Simulation summary

compound	space group	system	functional	result
TaNbRu2	P4/mmm	(110) surface, 4.3 Å film	DFT-PBE	avg. NN distance rNN 2.617 Å; z_max − z_min of the slab's atomic positions 2.143 Å; separation of the closest pair of atoms 2.607 Å
monoclinic BiSbTe₃	Cm, no. 8	freestanding sheet, 1 layer	PBE+D3(BJ)	avg. NN distance rNN 3.039 Å; distance between the outermost atomic planes 7.604 Å; lattice parameter along the a axis 4.289 Å; cell parameter along the b axis 22.34 Å
alpha-quartz GeO2	P3221	(0001) surface, 5.7 Å film	DFT-PBEsol	avg. NN distance rNN 1.701 Å; z_max − z_min of the slab's atomic positions 4.825 Å; separation of the closest pair of atoms 1.632 Å
hexagonal Na₆SiTe	P6̄m2, no. 187	(112̄0) surface, 8.0 Å film	DFT-PBE	avg. NN distance rNN 3.021 Å; z_max − z_min of the slab's atomic positions 6.411 Å; separation of the closest pair of atoms 2.869 Å